## B2Mo5P (I4/mcm, #140), Ta replacing Mo (site 3 of 3), x_Ta = 5%
r²SCAN+SOC results
DOS near E_F (about ±0.4 eV): 0.598 states/eV per atom

## Y2Au3Al4Sn (P-4m2)
r²SCAN+SOC results
DOS near E_F (about ±0.4 eV): 0.289 states/eV per atom